Computed values

According to r2SCAN+rVV10, Cs2SnBr2Cl2 [I4/mmm] has an average Bader volume of Cs of 40.5 Å^3, an average Bader volume of Sn of 21.1 Å^3, an average Bader volume of Br of 46.9 Å^3 and an average Bader volume of Cl of 31.9 Å^3.

According to r2SCAN+rVV10, C₈H₁₂I₂ [#15] has a formation energy from the elements of -0.04 eV/atom.